GGA-PBEsol predicts that In₃AsSb₂ [I-4m2] (+1.5% biaxial strain in the (001) plane) has a strain perpendicular to the (001) plane of -1.739 %.
EAM (force field) gives Pb₄AuPd [I422] (-1.2% biaxial strain in the (001) plane) (remark: doubtful: it relaxed to a cell whose proportions differ from the given one's by over 8%) a volume per atom of 25 Å^3/atom.
PBE0@PBE gives GaB₂P₃ [I-4m2] a calculated electronic band gap of 1.9 eV.
MACE-MPA-0 (machine-learned potential) gives Nb₆TaN₇ [P-6m2] (-2.4% biaxial strain in the (0001) plane) a strain-induced change in total energy of 31.97 meV atom⁻¹ and a ⟨σ∥⟩ (tension positive) of -20.40 GPa.
GGA-PBE predicts that Cu₃NiIr₂Co₂ [P1] (+0.8% biaxial strain in the (001) plane) has a DOS within ~0.4 eV of EF of 1.120 states/eV per atom, a spin polarization near EF of -37.49 %, a highest spin moment of any atom of 1.840 Bohr magnetons, a strain-induced change in total energy of 1.958 meV atom⁻¹ and a ⟨σ∥⟩ (tension positive) of 3.118 GPa.
MACE-MPA-0 (machine-learned potential) gives Rh₃Si₂ [P-3m1] (+3% biaxial strain in the (10-10) plane) a volume per atom of 15 Å^3/atom.
GGA-PBE predicts that WSe₃ (tungsten triselenide) [Pm-3m] has a DOS within ~0.2 eV of EF of 0.687 states/eV per atom and a Fermi velocity averaged over the Fermi surface of 5.967 10⁵ m/s.
WC predicts that CuAg₂Co [Pmm2] (at 12 GPa) has a DOS within ~0.2 eV of EF of 0.875 states/eV per atom, a spin polarization near EF of -64.01 % and a highest spin moment of any atom of 1.551 Bohr magnetons.